Computed values

DD-RSH-CAM gives the point defect Fe_Mo in 2H-molybdenum ditelluride (remark: this charge state isn't settled) a distance from the Fe atom to its nearest neighbour, Te (charge -2) of 2.68 Å and a displacement of the Fe atom from the lattice site (charge -2) of 0.03 Å.
HSE06 gives an added F atom (bonded to 1 Si at 1.58 Å; 3.9 Å into the amorphous Si4O5N2 from the interface) at an O vacancy with added F (charge 0; spin moment 1 μB; 2.1 Å into the amorphous Si4O5N2 from the interface) in a stack of Si(001)–Si4O5N2 interface (remark: one small model of the interface) an intrinsic-atomic-orbital (IAO) charge of F (ground state) of -0.54 e.
r2SCAN on HSE06 geometries predicts that Ga on In's site next to N on O's site in bixbyite In2O3 (Ia-3) (charge 0, spin 1/2, on the In site with 6 O at a mean 2.19 Å, about C1 symmetry, nucleus: In with 5 O at 2.10 to 2.22 Å and 1 N at 2.49 Å, 2.49 Å from the atom with the most spin) has a quadrupole coupling eQVzz/h of ¹¹⁵In of -121 MHz and a net spin on the atom (in its Voronoi cell) of 0.011 electrons.
r2SCAN predicts that vacancy-mediated Sn diffusion in titanium silicocarbide (Ti3SiC2) (P63/mmc) (substituting for Si, as a complex with a vacant Si site) has a Bader charge of Sn (in the lowest state) of -0.83 e, a magnetic moment of Sn (in the lowest state) of 0 μB, a relaxation volume (in the lowest state) of 8.0 Å³, a shortest Sn-Ti distance (in the lowest state) of 2.72 Å and a shortest Sn-Si distance (in the lowest state) of 2.98 Å.